formula	space group	system	functional	result
monoclinic HfO2	P21/c	C on O's site next to Mg on Hf's site, charge +2, at a 3-fold site of O, C1 symmetry	r2SCAN	mean distance from C to 2 O neighbours (for the defect's C) 1.321 Å; net spin moment 0 μB
cassiterite (tin(IV) oxide)	-	C_{O}, C1 geometry, q = +2	PBEsol at r2SCAN's lattice	mean distance from C to 2 O neighbours (for the defect's C) 1.292 Å